According to r2SCAN, Zr₄WSi₅ (R3̄m) (4 GPa) (remark: doubtful) has a density of electronic states g(E) within roughly 0.2 eV on either side of the Fermi level of 0.280 states/eV per atom.